Computed values

crystal	space group	theory	calculated band gap [eV]
Ir4Al	I4/m	DFT-HSE06	0.0